In experiments on LiI (NaCl structure, Fm-3m), the Young's modulus is 27.45 GPa (polycrystal, 298 K, Voigt-Reuss-Hill average of single-crystal constants, from single-crystal elastic constants). In experiments on LiI (rock salt, Fm-3m), the shear modulus is 10.89 GPa (single crystal, 295 K, Hill average of single-crystal constants, ultrasonic pulse). At the r2SCAN+rVV10 level, zinc-blende LiI shows a rigidity modulus of 5 GPa and a Young's modulus of 15 GPa. At the HSE06 level, UGd2O6 [P-3m1, no. 164] shows a calculated Eg^dir of 3.45 eV. At the r2SCAN level, Bi12Rh3Nb [R-3, no. 148] shows a rigidity modulus of 29 GPa and a Young's modulus of 77 GPa. At the r2SCAN level, Lu2RuO5 [P63/mmc] shows a maximum on-site magnetic moment of 1.80 μB, a saturation magnetic polarisation Js of 0.00 T and a magnetic energy difference ΔE = E_other − EFM (lowest-energy other order) of -126 meV per magnetic atom. At the r2SCAN level, V4C3 [I4/mmm] shows a ρ of 5.71 g cm⁻³, an atomization energy per atom of 6.48 eV atom⁻¹ and a DOS at the Fermi level of 0.472 per eV per atom. At the r2SCAN+rVV10 level, BiSbS [C2/m, no. 12] shows a ΔEf of -0.20 eV atom⁻¹. At the r2SCAN level, Mg3Ga2O6 [Pmma] (no spin) shows a ΔEf of -2.56 eV atom⁻¹. At the r2SCAN level, PtFeMn2 [P4/mmm, no. 123] shows a rigidity modulus of 88 GPa and a Young's modulus of 222 GPa.